Crystal	System	Theory	Remark	Result
reaction Ru(PhEt)(chd)* → Ru(chd)* + PhEt* on Ru(0001)	PhEt: ethylbenzene, chd: 1,3-cyclohexadiene	RPBE//rev-vdW-DF2	the path may rise further; only an estimate, as no saddle converged; the reactant is unbound in this method, so this means little	activation energy from the adsorbed reactant 1.72 eV
CH₂CC* → CHCC* + H* on Mo(110)	-	rev-vdW-DF2	this method missed its lab check	activation energy from the adsorbed reactant 0.58 eV
SiOC(CH₃)(CHC(CH₃)(O))* → acac* + Si* on the Rh(111) surface	acac: acetylacetonate	r²SCAN+rVV10//rev-vdW-DF2	the same calculation in rev-vdW-DF2 missed its lab check; the slab's lower magnetic state isn't used	activation energy from the adsorbed reactant 0.90 eV
detachment of a ligand from Ir(acac)3* to form Ir(acac)2* and acac* on the (111) facet of iridium	acac: acetylacetonate	optB88-vdW//rev-vdW-DF2	the same calculation in rev-vdW-DF2 missed its lab check; the barrier may be far too high, as the path may not begin at the reactant's lowest pose; DFT didn't follow the whole path	activation energy from the adsorbed reactant 1.24 eV; ETS − E(gas-phase reactant) -0.98 eV